Calculated properties

DFT (r2SCAN) gives In14BiSb (Amm2) a Fermi-level DOS including spin-orbit effects of 0.42 per eV per atom.
DFT (r2SCAN) predicts that IrSrSiN (P4/nmm, no. 129) has a Fermi-level DOS including spin-orbit effects of 0.10 per eV per atom.
r2SCAN+rVV10 gives Bi₅InNb₃ (P6/mmm, no. 191) a Fermi-level DOS including spin-orbit effects of 0.57 per eV per atom.
DFT (r2SCAN) predicts that BiAg₇F₁₂ (R-3, no. 148) has a Fermi-level DOS including spin-orbit effects of 0.45 per eV per atom.
DFT (r2SCAN) gives Ir₂Ni (Immm, no. 71) a Fermi-level DOS including spin-orbit effects of 1.03 per eV per atom and a binding energy per atom relative to free atoms (SOC included) of 5.80 eV per atom.
DFT (r2SCAN) predicts that BiTi₂Sc₂Sb (I4mm, no. 107) has a Fermi-level DOS including spin-orbit effects of 0.64 per eV per atom.
DFT (r2SCAN) gives PbEuCu2F8 (I422) a Fermi-level DOS including spin-orbit effects of 0.66 per eV per atom.
DFT (r2SCAN) gives BiIn₇ (Fm-3m, no. 225) a Fermi-level DOS including spin-orbit effects of 0.45 per eV per atom.
DFT (r2SCAN) predicts that Ta5Rh4Pd (P4/mmm) has a Fermi-level DOS including spin-orbit effects of 0.73 per eV per atom.
r2SCAN+rVV10 gives InY₅Te₄ (I4/m, no. 87) a Fermi-level DOS including spin-orbit effects of 0.37 per eV per atom.
DFT (r2SCAN) gives SnZn₁₂ (I4/mmm, no. 139) a Fermi-level DOS including spin-orbit effects of 0.27 per eV per atom.
DFT (r2SCAN) gives Zn₃HgRb₂F₁₂ (P2₁/m, no. 11) a Fermi-level DOS including spin-orbit effects of 0.30 per eV per atom.